Calculated properties

formula; space group; system; method; electron work function [eV]
Sr2CaGa2Ge2 (010) surface; Immm, No. 71; 9.2 Å film; r2SCAN-L; 3.3
Y3Ge2Si2 (001) surface; C2/m, No. 12; 20.0 Å film; LDA; 3.2